DFT results

Task: estimate the r²SCAN result for Pd2Ni [I4/mmm, no. 139].
Answer: reflectance at 450 nm 62 %, reflectance at 550 nm 69 %, reflectance at 633 nm 71 % and reflectance at 650 nm 72 %

Task: estimate the r²SCAN result for SnPdTi2 [I4/mmm, no. 139].
Answer: reflectance at 450 nm 46 %, reflectance at 550 nm 48 %, reflectance at 633 nm 51 % and reflectance at 650 nm 51 %

Task: estimate the r²SCAN result for CaLaPdSi2 [C2/m].
Answer: reflectance at 450 nm 42 %, reflectance at 550 nm 42 %, reflectance at 633 nm 44 % and reflectance at 650 nm 44 %

Q: What does r²SCAN give for RhNi4 [I4/m, no. 87]?
A: The reflectance at 450 nm is 70 %, the reflectance at 550 nm is 68 %, the reflectance at 633 nm is 71 % and the reflectance at 650 nm is 71 %.

Q: What does r²SCAN give for Al2GaPtSr [I4mm, no. 107]?
A: The reflectance at 450 nm is 53 %, the reflectance at 550 nm is 65 %, the reflectance at 633 nm is 67 % and the reflectance at 650 nm is 68 %.

Task: estimate the r²SCAN result for Al2Ca5 [Ibam, no. 72].
Answer: reflectance at 450 nm 59 %, reflectance at 550 nm 61 %, reflectance at 633 nm 59 % and reflectance at 650 nm 59 %

Q: What does r²SCAN give for Mo2VB2 [Cmmm, no. 65]?
A: The reflectance at 450 nm is 50 %, the reflectance at 550 nm is 50 %, the reflectance at 633 nm is 55 % and the reflectance at 650 nm is 56 %.

Task: estimate the r²SCAN result for Sr2Au5Ga4 [Fmmm].
Answer: reflectance at 450 nm 54 %, reflectance at 550 nm 62 %, reflectance at 633 nm 66 % and reflectance at 650 nm 67 %

Q: What does r²SCAN give for Ce2Ni3Os [R-3m]?
A: The reflectance at 450 nm is 58 %, the reflectance at 550 nm is 64 %, the reflectance at 633 nm is 65 % and the reflectance at 650 nm is 64 %.

Task: estimate the r²SCAN result for ZnCo5 [P-62m, no. 189].
Answer: reflectance at 450 nm 62 %, reflectance at 550 nm 67 %, reflectance at 633 nm 69 % and reflectance at 650 nm 69 %

Task: estimate the r²SCAN result for Ce2Li2Ge3 [Cmcm, no. 63].
Answer: reflectance at 450 nm 45 %, reflectance at 550 nm 47 %, reflectance at 633 nm 46 % and reflectance at 650 nm 46 %

Task: estimate the r²SCAN result for Zn2MgY2 [Cmmm, no. 65].
Answer: reflectance at 450 nm 51 %, reflectance at 550 nm 54 %, reflectance at 633 nm 59 % and reflectance at 650 nm 60 %